{"compound": "Mo2GaC MAX phase", "space_group": "P63/mmc", "system": "+2% uniaxial strain along [1-100], other dimensions held", "method": "HSE06", "density of states within about 0.2 eV of the Fermi level [states/eV per atom]": 0.451, "energy relative to the unstrained cell [meV/atom]": 5.194, "uniaxial stress, positive in tension [GPa]": 6.064}
{"compound": "tetragonal Al1 Hf2 Ti1", "space_group": "P4/mmm", "method": "PBEsol", "density of states within about 0.2 eV of the Fermi level [states/eV per atom]": 0.841, "mean Fermi velocity [10⁵ m/s]": 2.360, "shear modulus (Hill average) [GPa]": 68.86, "Young's modulus (Hill average) [GPa]": 172.6, "elastic constant C11 [GPa]": 179.5, "elastic constant C12 [GPa]": 82.10}
{"compound": "orthorhombic Al4 Ga3 In1 La2", "space_group": "Amm2", "system": "under uniaxial strain of +0.8% in the [001] direction", "method": "HSE06", "density of states within about 0.2 eV of the Fermi level [states/eV per atom]": 0.441, "energy relative to the unstrained cell [meV/atom]": 0.308, "uniaxial stress, positive in tension [GPa]": 0.557}
{"compound": "tetragonal Si2 Ta2 Ti1", "space_group": "P4/mbm", "method": "r2SCAN", "density of states within about 0.2 eV of the Fermi level [states/eV per atom]": 0.249}
{"compound": "Pt3Ge2", "space_group": "P-3m1", "system": "on the lattice of Rh3Ge2", "method": "r2SCAN", "density of states within about 0.2 eV of the Fermi level [states/eV per atom]": 0.595, "Drude plasma energy (mean over directions) [eV]": 6.198, "Drude plasma energy (in the basal plane) [eV]": 6.221, "Drude plasma energy (along c) [eV]": 6.153, "resistivity times mean free path, ρλ (mean over directions) [10⁻¹⁶ Ω m²]": 8.302, "resistivity times mean free path, ρλ (in the basal plane) [10⁻¹⁶ Ω m²]": 8.199}
{"compound": "tetragonal Cu1 Nb4 Sn1", "space_group": "I422", "system": "at the lattice parameters of Nb4CuGa", "method": "SCAN+rVV10", "density of states within about 0.2 eV of the Fermi level [states/eV per atom]": 0.678}
{"compound": "hexagonal Au3 Cu1", "space_group": "P63/mmc", "method": "PBEsol", "density of states within about 0.2 eV of the Fermi level [states/eV per atom]": 0.285}
{"compound": "rhombohedral As1 Bi4 Ga4 In1", "space_group": "R3m", "method": "PBEsol", "density of states within about 0.2 eV of the Fermi level [states/eV per atom]": 0.159, "shear modulus (Hill average) [GPa]": 19.08, "Young's modulus (Hill average) [GPa]": 49.84, "elastic constant C11 [GPa]": 69.46, "elastic constant C12 [GPa]": 30.41, "elastic constant C13 [GPa]": 26.47}
{"compound": "NbTi3C2N2", "space_group": "I4/mmm", "method": "PBEsol", "density of states within about 0.2 eV of the Fermi level [states/eV per atom]": 0.346, "shear modulus (Hill average) [GPa]": 212.0, "Young's modulus (Hill average) [GPa]": 513.9, "elastic constant C11 [GPa]": 645.1, "elastic constant C12 [GPa]": 121.5, "elastic constant C13 [GPa]": 123.6}
{"compound": "hexagonal LaN (lanthanum mononitride)", "space_group": "P63/mmc", "system": "at the lattice parameters of YN", "method": "r2SCAN", "density of states within about 0.2 eV of the Fermi level [states/eV per atom]": 0.199, "mean Fermi velocity [10⁵ m/s]": 3.596}
{"compound": "MnSi2", "space_group": "P4/mmm", "method": "SCAN", "density of states within about 0.2 eV of the Fermi level [states/eV per atom]": 0.370, "mean Fermi velocity [10⁵ m/s]": 2.255, "spin polarisation near the Fermi level [%]": -80.31, "largest spin moment on one atom [μB]": 0.869}
{"compound": "tetragonal Ir2 Ni1 Pt1", "space_group": "I-4m2", "method": "r2SCAN", "density of states within about 0.2 eV of the Fermi level [states/eV per atom]": 1.127, "mean Fermi velocity [10⁵ m/s]": 3.512}